Simulation summary

Q: What does r2SCAN+rVV10 give for HgCeCsBr6 [P312]?
A: The VBM-referenced center of mass of the occupied Hg 5d partial DOS is -7.08 eV, the 4p orbital population per Br atom (occupied states) is 5.5 and the VBM-referenced center of mass of the occupied Br 4p partial DOS is -2.99 eV.